LDA gives a Se substitutional on P in In3P2As (No. 164) (1 of 8 replaced) (remark: doubtful: it includes the strain energy of another functional's geometry) a ΔE_sub of -1.1 eV. PBE gives a Ge substitutional on Al in Al2SbAs (No. 115) (1 of 16 replaced) (remark: doubtful: it includes the strain energy of another functional's geometry) a ΔE_sub of 1.3 eV. WC gives an As substitutional on Sn in SnSi5 (No. 156) (1 of 4 replaced) (remark: doubtful: it includes the strain energy of another functional's geometry) a ΔE_sub of -0.2 eV. PBEsol predicts that a Se substitutional on Cl in Na2HCl (No. 12) (biaxial ε∥ = +0.5% in (10-10) ({211} in cubic indices), 1/9 substitution) (remark: doubtful: it includes the strain energy of another functional's geometry) has a ΔE_sub of 3.5 eV.